V_O + 2F defect close to the interface of SiO₂ on the polar faces of Al₀.₂₅Ga₀.₇₅N, within amorphous SiO₂, 1.0 Å from interface 1 (Al₀.₂₅Ga₀.₇₅N (0001), metal face, against SiO₂) | r2SCAN (remark: one site in one model; shallow levels aren't counted) | stable charge across the gap of Al0.25Ga0.75N 0.00 e